Computed values

## pristine tungsten (110) substrate, surface W atom (bonded to H and 10 W, and to 2 C of the adsorbate; 0.1 Å above the adsorbate-free surface's top heavy atom) beside reacted SiH2(NEt2)2 (split into C8H21N2Si (on W) and H (on W)), θ = 0.67 nm⁻²
r²SCAN ΔSCF on r²SCAN+rVV10 geometries results
remark: its lab check passed, but had no case like this; other products may be lower
core-level W 4f7/2 binding energy (from the Fermi level, calibrated to one measured line): 31.45 eV
core-level W 4f7/2 binding-energy shift (relative to the substrate's own line): 0.06 eV
initial-state part of the W 4f7/2 shift (relative to the substrate's own line): 0.24 eV
final-state (screening) part of the W 4f7/2 shift (relative to the substrate's own line): -0.18 eV